DFT results

Ba4BrSe3 (I4/mmm) was studied in r2SCAN+rVV10, where its number of 5p electrons per barium atom in filled states equals 6.0, its centroid of the occupied Ba 5p PDOS (E_F = 0) equals -14.79 eV, its number of 4p electrons per selenium atom in filled states equals 5.4, its centroid of the occupied Se 4p PDOS (E_F = 0) equals -3.69 eV, its number of 4p electrons per bromine atom in filled states equals 5.7 and its centroid of the occupied Br 4p PDOS (E_F = 0) equals -6.39 eV.

Within DFT-r2SCAN, Ga3GeLa2 (Fmmm) is found to have a number of 5d electrons per lanthanum atom in filled states of 2.1, a centroid of the occupied La 5d PDOS (E_F = 0) of -1.89 eV, a number of 4f electrons per lanthanum atom in filled states of 0.1, a centroid of the occupied La 4f PDOS (E_F = 0) of -1.73 eV, a number of 4s electrons per gallium atom in filled states of 1.0 and a centroid of the occupied Ga 4s PDOS (E_F = 0) of -7.06 eV.

KO7P2Y (Cmcm) was studied in DFT-r2SCAN, where its number of 2p electrons per oxygen atom in filled states equals 5.0 and its occupied O 2p band center relative to the valence band maximum equals -2.50 eV.

Ba2CuSn3 (Fmmm) was studied in DFT-r2SCAN, where its number of 5p electrons per tin atom in filled states equals 3.4 and its centroid of the occupied Sn 5p PDOS (E_F = 0) equals -2.08 eV.

CGaY3 (Imma) was studied in DFT-r2SCAN, where its number of 4d electrons per yttrium atom in filled states equals 1.9, its number of 4s electrons per gallium atom in filled states equals 1.2, its centroid of the occupied Ga 4s PDOS (E_F = 0) equals -5.87 eV, its number of 4p electrons per gallium atom in filled states equals 2.7, its centroid of the occupied Ga 4p PDOS (E_F = 0) equals -1.26 eV and its number of 2p electrons per carbon atom in filled states equals 3.4.

Within DFT-r2SCAN, Pt4Sn3Y2Zn (P-4m2) is found to have a number of 5s electrons per tin atom in filled states of 1.4, a centroid of the occupied Sn 5s PDOS (E_F = 0) of -8.37 eV, a number of 5p electrons per tin atom in filled states of 3.0 and a centroid of the occupied Sn 5p PDOS (E_F = 0) of -3.69 eV.

WRh5Pt2 (I4/mmm) was studied in DFT-r2SCAN, where its number of 5d electrons per tungsten atom in filled states equals 4.6, its centroid of the occupied W 5d PDOS (E_F = 0) equals -3.72 eV, its number of 4d electrons per rhodium atom in filled states equals 8.2, its centroid of the occupied Rh 4d PDOS (E_F = 0) equals -3.15 eV, its number of 5d electrons per platinum atom in filled states equals 8.9 and its centroid of the occupied Pt 5d PDOS (E_F = 0) equals -3.53 eV.

Within DFT-r2SCAN, K2InGaF6 (R-3) is found to have a number of 4s electrons per gallium atom in filled states of 0.4, an occupied Ga 4s band center relative to the valence band maximum of -7.20 eV, a number of 4p electrons per gallium atom in filled states of 0.6, an occupied Ga 4p band center relative to the valence band maximum of -5.18 eV, a number of 2p electrons per fluorine atom in filled states of 5.6 and an occupied F 2p band center relative to the valence band maximum of -3.86 eV.

C4H5BK2O7 (P212121) was studied in r2SCAN+rVV10, where its number of 2p electrons per carbon atom in filled states equals 2.4, its occupied C 2p band center relative to the valence band maximum equals -4.74 eV, its number of 2p electrons per oxygen atom in filled states equals 4.9 and its occupied O 2p band center relative to the valence band maximum equals -2.99 eV.

Within DFT-r2SCAN, As4Hf2Ni2Pd2Ti (Pm) is found to have a number of 4d electrons per palladium atom in filled states of 9.2, a centroid of the occupied Pd 4d PDOS (E_F = 0) of -3.82 eV, a number of 4s electrons per arsenic atom in filled states of 1.6, a centroid of the occupied As 4s PDOS (E_F = 0) of -12.21 eV, a number of 4p electrons per arsenic atom in filled states of 3.8 and a centroid of the occupied As 4p PDOS (E_F = 0) of -4.38 eV.

Within r2SCAN+U+rVV10, Cl8Cs3MnRb3 (R-3m) is found to have a number of 5p electrons per cesium atom in filled states of 6.0, an occupied Cs 5p band center relative to the valence band maximum of -6.91 eV, a number of 4p electrons per rubidium atom in filled states of 6.0, an occupied Rb 4p band center relative to the valence band maximum of -9.25 eV, a number of 3d electrons per manganese atom in filled states of 5.2 and an occupied Mn 3d band center relative to the valence band maximum of -2.42 eV.

Ga4Pd3SiSr2 (P-4m2) was studied in DFT-r2SCAN, where its number of 3p electrons per silicon atom in filled states equals 2.9 and its centroid of the occupied Si 3p PDOS (E_F = 0) equals -3.53 eV.